Q: What does r2SCAN ΔSCF on r2SCAN+rVV10 geometries give for a surface O atom (bonded to 2 Hf, and to Zr of the adsorbate; 0.6 Å below the adsorbate-free surface's top heavy atom) beside the adsorbed product of the step O-H* + ZrCl4 → O-ZrCl3* + HCl on HfO₂(-111) (monoclinic, hydroxylated, 2.3 terminal OH nm⁻² + 2.3 bridging OH nm⁻²) (surface coverage 0.76 nm⁻²) (remark: its lab check passed, but had no case like this; the product may have lower forms)?
A: The O 1s XPS binding energy referred to the vacuum level of the surface before adsorption and calibrated to a single measured peak is 535.08 eV, the XPS chemical shift of O 1s from the substrate component is -0.12 eV, the initial-state term of ΔE_B(O 1s) relative to the substrate line is -0.08 eV and the O 1s XPS shift due to final-state effects, measured from the substrate's own peak is -0.04 eV.

Q: What does r2SCAN ΔSCF on r2SCAN+rVV10 geometries give for an O atom (in Cl3H2Hf2O3; bonded to 2 Hf) of the adsorbed product of the step Hf-O-H* + HfCl4 → Hf-O-HfCl3* + HCl (earlier: HfCl4 binds at O-H and loses Cl as HCl, then H2O replaces the grafted group's Cl with OH, releasing HCl (three times)) on α-cristobalite SiO₂(101) surface with 4.9 single silanol groups per nm² (surface coverage 0.61 nm⁻²) (remark: its lab check passed, but had no case like this; the product may have lower forms)?
A: The O 1s XPS binding energy referred to the vacuum level of the surface before adsorption and calibrated to a single measured peak is 536.41 eV, the XPS chemical shift of O 1s from the substrate component is -1.56 eV, the initial-state term of ΔE_B(O 1s) relative to the substrate line is -0.45 eV and the O 1s XPS shift due to final-state effects, measured from the substrate's own peak is -1.11 eV.

Q: What does HSE06 ΔSCF on r2SCAN+rVV10 geometries give for a surface O atom (bonded to H and Al, and to S of the adsorbate; 0.5 Å below the adsorbate-free surface's top heavy atom) beside adsorbed atomic S on amorphous Al₂O₃ surface with OH at an areal density of 7.2 nm⁻² (surface coverage 0.90 nm⁻²) (remark: its lab check passed, but had no case like this; one small patch, and a learned potential made the glass; the surface is metastable, as it has a lower form; at best metastable, as a reacted form is lower)?
A: The O 1s XPS binding energy referred to the vacuum level of the surface before adsorption and calibrated to a single measured peak is 538.69 eV and the XPS chemical shift of O 1s from the substrate component is 2.70 eV.